| compound | space group | system | method | remark | isotropic ²³Na hyperfine coupling a [MHz] | axial ²³Na hyperfine coupling b (A∥ = a + 2b) [MHz] |
|---|---|---|---|---|---|---|
| C | Fd-3m | Na on C's site, charge -1, spin 1, about C2v symmetry, nucleus: Na with 12 C at 1.87 to 2.57 Å, part of the defect, 1.87 Å from the atom with the most spin | DD-PBE0 on HSE06 geometries | the isotropic part lacks core polarization | -20.8 | -17.7 |